Calculations on an isolated Cr adatom at the A step of stepped Ir(111) (square microfacet) with transition-state theory on RPBE with r²SCAN+rVV10's prefactor (remark: the same calculation in r2SCAN+rVV10 missed its lab check on barriers) yield a rate per path of descending the step by a hop (25 °C) of 5.9e+06 s⁻¹, a rate per path of descending the step by a hop (100 °C) of 8.1e+07 s⁻¹, a rate per path of descending the step by a hop (250 °C) of 1.6e+09 s⁻¹ and a rate per path of descending the step by a hop (400 °C) of 8.5e+09 s⁻¹.
Calculations on a lone Mn adatom at a step of Ni(100) whose edge runs along a close-packed row with transition-state theory on RPBE (remark: the same calculation in r2SCAN+rVV10 missed its lab check on barriers) yield a rate per path of descending the step by a hop (25 °C) of 0.094 s⁻¹, a rate per path of descending the step by a hop (100 °C) of 51 s⁻¹, a rate per path of descending the step by a hop (250 °C) of 66000 s⁻¹ and a rate per path of descending the step by a hop (400 °C) of 3.5e+06 s⁻¹.